DFT (PBEsol) run on YScInN3 [P3m1], -1% uniaxial strain along [0001] finished: electron effective mass m* = 0.47 m0
PBE+U run on Pb2HfTiO6 [R3m] (remark: doubtful) finished: electron effective mass m* = 1.23 m0
DFT (r2SCAN) run on ordered Sn2.25Si0.75O4 [C222] (remark: doubtful) finished: electron effective mass m* = 0.50 m0
DFT (PBEsol) run on CrAg2O4 [Cmcm] finished: electron effective mass m* = 1.37 m0
DFT (PBE) run on α-NaAlO2 [R-3m] finished: electron effective mass m* = 0.38 m0
DFT (LDA) run on Ge2CO6 [C222], on the lattice of Si2CO6 finished: electron effective mass m* = 0.54 m0
LAK run on ordered Ge2.5Si0.5N4 [I-4], (001) plane strained biaxially by +2%, remaining dimensions unchanged finished: electron effective mass m* = 0.26 m0
PBE+D3(BJ) run on SrBaF2Cl2 [Imma], uniaxially strained by +1% along [010] finished: electron effective mass m* = 0.56 m0
GLLB-SC run on ordered MoSe0.5S1.5, freestanding sheet finished: electron effective mass m* = 0.50 m0
DFT (r2SCAN) run on ordered Hf0.5Zr0.5O2 [R-3m], under an applied pressure of 3 GPa finished: electron effective mass m* = 0.94 m0
DFT (PBE) run on ordered Ge1.5Si1.5N4 [P-6], -2% (0001) biaxial strain finished: electron effective mass m* = 0.39 m0
DFT (LDA) run on SnCa3Cl8 [P3m1] finished: electron effective mass m* = 0.60 m0
DFT (PBE) run on Bi2Ca2Sr2O [Imm2] (remark: doubtful) finished: electron effective mass m* = 0.10 m0
rev-vdW-DF2 run on Hf5S6Se4 [Cm], -1% biaxial strain in the (001) plane (remark: doubtful) finished: electron effective mass m* = 0.48 m0
DFT (PBEsol) run on Ti2SrBaO6 [I4mm], uniaxially strained by -2% along [100] finished: electron effective mass m* = 0.56 m0
DFT (PBE) run on HfO2 [P42/nmc] finished: electron effective mass m* = 0.92 m0
optB88-vdW run on ordered Ge0.25Si0.75O2 [Immm], +3% (010) biaxial strain finished: electron effective mass m* = 0.37 m0
DFT (r2SCAN) run on Sn2HfPb3O9 [Cmmm] (remark: doubtful) finished: electron effective mass m* = 0.32 m0
DFT (PBE) run on ordered Ba0.75Ca0.25H2 [Pm-3m] finished: electron effective mass m* = 0.54 m0
DFT (r2SCAN) run on Mg5HgTe6 [Cm] finished: electron effective mass m* = 0.21 m0
GLLB-SC run on cubic perovskite PbCsBr3, +3% shear, axes [110] and [001] finished: electron effective mass m* = 0.24 m0
DFT (PBEsol) run on tetragonal ZrO2 finished: electron effective mass m* = 0.76 m0
PBE+D3(BJ) run on NaBBr4 [Cmcm] (remark: doubtful: it relaxed to a cell whose proportions differ from the given one's by over 8%) finished: electron effective mass m* = 0.38 m0
DFT (PBEsol) run on Cu2AuI3 [P3m1], uniaxially strained by +2.4% along [11-20] finished: electron effective mass m* = 0.10 m0
DFT (LDA) run on WSSe [P-6m2], +2% (0001) biaxial strain finished: electron effective mass m* = 0.41 m0
r²SCAN+rVV10 run on GaAlO3 [Pnma], with the lattice vectors of ScGaO3 finished: electron effective mass m* = 0.26 m0
DFT (LDA) run on ZnCd2SeTe2 [Imm2], +4.5% shear, axes [010] and [001] finished: electron effective mass m* = 0.06 m0
DFT (r2SCAN) run on GaInO3 [Cm], under uniaxial strain of -3.6% in the [010] direction, other dimensions fixed finished: electron effective mass m* = 0.22 m0
DFT (PBE) run on BaSr2Zr3O9 [Cmmm] finished: electron effective mass m* = 0.51 m0
DFT (LDA) run on Sc2Ge2Te5 [P-3m1] finished: electron effective mass m* = 0.45 m0
DFT (PBEsol) run on Sr2HfTiO6 [Amm2], -1% biaxial strain in the (001) plane (remark: doubtful) finished: electron effective mass m* = 2.25 m0
DFT (PBE) run on GaInSc2O6 [R3], uniaxially strained by -2% along [0001] finished: electron effective mass m* = 0.39 m0